DFT results

Crystal	Symmetry	Theory	Small-sphere absorption in water over the 400–700 nm range [μm²/μm³]	Small-sphere absorption in water over the 700–1350 nm range [μm²/μm³]
V3Ge	P4/mmm	DFT (r2SCAN)	12	3.8